DFT results

With HSE, we obtain for Al3NP2 (space group #186) (at 5 GPa) an a-axis length of 3.550 angstrom, a length of lattice vector c of 17.66 angstrom, a density ρ of 2.702 g/cm^3, a mean nearest-neighbor separation of 2.097 angstrom, a shortest Al–neighbor distance in the first coordination shell of 1.866 angstrom and a maximum first-shell bond length around aluminum of 2.325 angstrom. Calculations on WMoSn (space group I4/mmm) (-0.5% biaxial strain in the (001) plane) with GGA-PBEsol yield a cell volume per atom of 18.3 Å³/atom. With PET-MAD-S 1.6 (machine-learned potential), we obtain for HgCd2Mg2Te5 (space group #160) (at 4.5 GPa) a lowest ω_opt(Γ) (< 0 if imaginary) of 15.30 cm^-1. With AM05, we obtain for MoCoN2 (space group #194) a cell volume per atom of 9.2 Å³/atom. Calculations on La3Y3Zn3Al2Ga (space group Imm2) with MACE-MPA-0 (machine-learned potential) yield a cell volume per atom of 25.1 Å³/atom. With HSE, we obtain for VCrB2 (space group Amm2) (at 10 GPa) a density of states within about 0.2 eV of the Fermi energy of 0.340 states/eV per atom and an average vF of 5.085 10⁵ m/s. Calculations on Cu2RbCs3P2 (space group #6) (-3.6% biaxial strain in the (100) plane, other dimensions held) with GGA-PBEsol (remark: doubtful) yield an εs of 12.8. With PET-OMat-S (machine-learned potential), we obtain for SnZrCu (space group #186) a G_VRH of 61.12 GPa, a polycrystalline Young's modulus (Hill) of 152.8 GPa, a C11 of 187.7 GPa, a C12 of 72.81 GPa, a C13 of 65.13 GPa and a C33 of 143.9 GPa.